First-principles data

| Formula | Space group | Case | Functional | Remark | Result |
|---|---|---|---|---|---|
| ZrAg₂Sr₂S₅ | #12 | - | HSE06+SOC | - | undoped Seebeck coefficient with scattering by density of states (600 K) 16 μV/K |
| Co contact on GaN(0001̄) | - | - | r2SCAN | - | interface energy 2.29 J/m² |
| IrAlO₄ | #65 | Ir-193 Mossbauer data | r2SCAN | - | isomer shift against Ir metal (Ir) 0.07 mm/s; quadrupole splitting (Ir) 2.87 mm/s; field gradient Vzz (Ir) 17.0 ×10²¹ V/m²; field gradient's asymmetry (Ir) 0.77 |
| K₂Ni(CO₃)₂·4H₂O | #14 | calculated at 300 K | r2SCAN+U+rVV10 | - | lattice thermal conductivity within one 100 nm grain (a) 1.1 W/(m K); lattice thermal conductivity within one 100 nm grain (b) 1.4 W/(m K); lattice thermal conductivity within one 100 nm grain (c) 1.4 W/(m K) |
| RhCoBaAs₂ | #119 | - | r2SCAN | - | Neel temperature 359 K; Curie Weiss temperature 48 K |
| PtAuAl4 | P4/mmm | - | r2SCAN | - | field gradient Vzz (Au) -4.38 ×10²¹ V/m²; field gradient's asymmetry (Au) 0.00; quadrupole coupling size (Au) 57.9 MHz; highest NQR line (Au) 28.9 MHz |
| Ca(PF6)F | P-1 | at 300 K | r2SCAN | - | lattice thermal conductivity 1.8 W/(m K); isotopically pure lattice thermal conductivity 1.8 W/(m K); lattice thermal conductivity in 100 nm grains 1.6 W/(m K); lattice thermal diffusivity 0.70 mm²/s; heat capacity weighted anharmonic linewidth percent of frequency 2.8 |
| yttrium carbodiimide | #12 | - | r2SCAN | - | electron polaron mass 2.0 m_e |
| Ni₃Sn₄(100) on top of CaMoO₄(101) | - | - | r2SCAN+rVV10 | this method failed a lab check: work of separation | work of separation 0.54 J/m² |
| LiHo3Ge2O8F2 | C2/c | O on F's site | r2SCAN with HSE06 band edges | 4f levels left out | transition level above valence band (+1/0) 1.36 eV; transition level below conduction band (+1/0) 4.82 eV; transition level above valence band (0/-1) 2.10 eV; transition level below conduction band (0/-1) 4.08 eV |
| Ba2MgMoO6 | Fm-3m | F on O's site, in the growth that favours it most | r2SCAN with HSE06 band edges | further charges may be stable | formation energy with Fermi level at valence band top (charge 0) -0.03 eV |
| tetragonal BaTiO₃(100) on top of BaCu₂O₂(001) | - | - | r2SCAN+rVV10 | - | work of separation 2.60 J/m²; interface dipole 2.19 eV |
| AuPd₄La | #65 | - | r2SCAN | - | field gradient Vzz (Au) -27.3 ×10²¹ V/m²; field gradient's asymmetry (Au) 0.81 |
| barium arsenate | #166 | substitutional Gd impurity at the Ba site (GdBa), Wyckoff site 3a, x = 0, y = 0, z = 0 | r2SCAN with HSE06 band edges | 4f levels left out | transition level above valence band (+1/-1) 4.34 eV |
| SnBaAs₂ | #140 | Sn-119 Mossbauer data | r2SCAN+rVV10 | - | quadrupole splitting (Sn) 0.13 mm/s; field gradient Vzz (Sn) -1.56 ×10²¹ V/m² |
| LiPbC₂O₆ | #148 | - | r2SCAN | - | theoretical band gap 0.28 eV |
| BiTb₂O₂ | #139 | - | r2SCAN | - | daylight through a 10 nm film 84 % |
| PtRu₅V₆ | #71 | - | r2SCAN | - | energy above hull 84 meV/atom; cohesive energy 5.74 eV/atom; states at Fermi level 0.98 per eV per atom; unenhanced Sommerfeld coefficient 27.6 mJ/(mol K²); density 10.17 g/cm³; formation energy with spin-orbit coupling -0.302 eV/atom |
| UMgB₂O₇ | #57 | calculated at 300 K | r2SCAN | - | lattice thermal conductivity (a) 4.3 W/(m K) |
| NASICON-type TlTi₂P₃O₁₂ | - | calculated at 300 K | r2SCAN | - | four phonon percent of heat carrying phonons scattering 7; tunnelling percent of conductivity 34 |
| zinc oxide | #186 | holes | HSE06+SOC | - | Seebeck coefficient at 900 K (doping 1e+18 per cm³) 798 μV/K; Seebeck coefficient at 900 K (doping 1e+20 per cm³) 403 μV/K; Seebeck coefficient at 900 K (doping 1e+21 per cm³) 214 μV/K |
| Co₂Si₃ | #116 | - | r2SCAN+SOC | - | magnetic anisotropy constant 0.0060 MJ/m³; magnetic anisotropy energy 0.0011 meV per magnetic atom |
| YRh2IrC | P4/mmm | - | r2SCAN | - | field gradient Vzz (Rh) -2.11 ×10²¹ V/m²; field gradient's asymmetry (Rh) 0.05; field gradient Vzz (Ir) -12.2 ×10²¹ V/m²; field gradient's asymmetry (Ir) 0.00 |
| C₁₃H₁₅AlN₂ | #2 | - | r2SCAN+rVV10 shifted to the HSE06 gap | - | onset of direct absorption at 10 per μm 4.61 eV |
| CrTi2S6 | C2/m | - | r2SCAN+SOC | - | orbital moments (spins along [2 0 −3], Cr) -0.022 μB; orbital moments (spins along b, Cr) -0.015 μB |
| Ir₃Rh₃Cr₂ | #47 | - | r2SCAN+SOC | - | magnetic anisotropy constant 1.72 MJ/m³ |
| Rb2BiMoO4(PO4) | Ibca | at 300 K | r2SCAN | - | heat capacity weighted anharmonic linewidth percent of frequency 5.1 |
| Sn₃IrRh₂Y₃ | #189 | - | r2SCAN | - | quadrupole coupling size (Ir) 136 MHz; highest NQR line (Ir) 68.1 MHz |
| HgMn(SCN)4 | I-4 | - | r2SCAN | - | field gradient Vzz (C) -3.62 ×10²¹ V/m² |
| IrMgPb₂O₆ | #14 | Ir-193 Mossbauer data | r2SCAN | - | quadrupole splitting (Ir) 0.39 mm/s; field gradient Vzz (Ir) 2.22 ×10²¹ V/m²; field gradient's asymmetry (Ir) 0.92 |
| BiClTe/SnS₂ vdW heterojunction | - | - | r2SCAN+rVV10 with HSE06 band edges | - | electron barrier from the lower sheet into the upper 0.340 eV |
| Ti₃O₃N₂ | #63 | - | GW (G0W0 from r2SCAN) | - | theoretical band gap 2.55 eV |